With LDA, we obtain for a freestanding sheet of Zr2VSe6 (remark: doubtful) a density of states within about 0.2 eV of the Fermi level of 0.490 states/eV per atom.